Crystal	Space group	System	Theory	Remark	Local moment on the Ru atom (charge +3, in its PAW sphere) [μB]	Local moment on the Ru atom (charge +2, in its PAW sphere) [μB]	Local moment on the Ru atom (charge 0, in its PAW sphere) [μB]	Local moment on the Ru atom (charge -1, in its PAW sphere) [μB]	Local moment on the Ru atom (charge -2, in its PAW sphere) [μB]
monoclinic Al7BN8	Cm	ruthenium replacing boron, ordered phase of the alloy	DFT-r2SCAN	the spin is unsure	1.09	0.64	0.70	1.50	2.28